First-principles data

formula  symmetry  system  theory  remark  top optical phonon [cm-1]
PbSnMgTe3  Imm2  -  PBEsol  without LO-TO splitting  183
Pb3Cu2Se2Te3  R3m  -  PBEsol  without LO-TO splitting  140
IrAg2CuAl4  P3m1  -  PET-MAD-S 1.6 (machine-learned potential)  without LO-TO splitting  367
cubic VC  -  -  rVV10  without LO-TO splitting  517
MgBaSi3  I-4m2  -  HSE06  without LO-TO splitting  333
Al3In2As5  I-4m2  -  PET-OMAD-S (machine-learned potential)  without LO-TO splitting  364
Cu3Ta  Pm-3m  on the lattice of TaCo3  r2SCAN  without LO-TO splitting  255
Pb3SO4I2  Amm2  -  PBEsol  without LO-TO splitting  640